First-principles data

Calculations on orthorhombic CeNp3O8 (Cmmm) with r2SCAN yield an E_f of -3.7 eV per atom.

Calculations on wurtzite lanthanum mononitride with r2SCAN yield a ΔE(VB1–VB2) of 0.87 eV.